First-principles data

With r2SCAN, we obtain for W at the bcc Mo Σ17 (530)[001] symmetric tilt grain boundary (one impurity atom per 0.87 nm²) (remark: not checked against measurements) a FS segregation energy with the solute in its most stable site on either fracture surface, substitutional site in bulk Mo as zero (negative = bound) of 0.01 eV.

Calculations on Ru at the coincidence-site interface joining Mo(001) to TiN(001) (1 solute per 0.79 nm², 8:9 surface unit cell match, twist angle 45°, TiN strain -0.7% and -0.7%) with r2SCAN (remark: not checked against measurements; an idealized interface, with no sites tried inside the TiN) yield a ΔE_seg (free surface) for a solute moving from a bulk Mo substitutional site onto the TiN fracture surface, negative if bound of 2.33 eV.